| Formula | Space group | System | Method | Remark | Result | experiment |
|---|---|---|---|---|---|---|
| trigonal Ga2Au2Ni | P3m1, No. 156 | - | DFT (PBEsol) | - | density of states within about 0.4 eV of the Fermi level 0.415 states/eV per atom | - |
| (10-10) hexagonal Zn3S2Te surface | P63mc, No. 186 | film thickness 3.4 Å | r2SCAN meta-GGA | - | ionization potential 4.99 eV | - |
| tetragonal Rh9Nb2Sc | P4/mmm, No. 123 | platinum atom occupying a rhodium lattice site (site 4 of 4), x_Pt = 11.1% | r2SCAN meta-GGA | - | lattice constant a 3.879 Å; lattice constant c 11.70 Å; mean distance from the doped site to its 12 nearest neighbours 2.762 Å; change in volume per atom 0.674 % | - |
| NbAu2 | P6/mmm | Cr substituting for Nb, 1 in 9 | r2SCAN meta-GGA | doubtful | substitution energy 0.93 eV | - |
| Ni3Rh2 | - | film, in (001) orientation,, slab thickness ca. 13 Å, Miller indices {110} in the underlying cubic lattice, Cu substitution at the outermost Ni positions | HSE06 hybrid DFT | - | calculated band gap 0.00 eV | - |
| rhombohedral Al3In4PAs6 | R3m, No. 160 | titanium atom occupying an indium lattice site (site 1 of 4), 1/12 substitution | rMS-RPBEl | - | net spin moment of the cell 1 μB; largest spin moment on one atom 0.835 μB | - |
| CaO4Cl2 | - | neutral chlorine vacancy defect in a sheet, 28 atoms/cell | HSE06 hybrid DFT | doubtful | electron affinity 2.37 eV | - |
| 21R-SiC | R3m, No. 160 | selenium atom occupying a silicon lattice site (site 1 of 7), x_Se = 3.57% | DFT (PBEsol) | doubtful | calculated widest gap near the Fermi level 0.585 eV | undoped SiC (21R, R3m): band gap = 2.86 eV (4.2 K, indirect, exciton gap (exciton binding energy not added)) |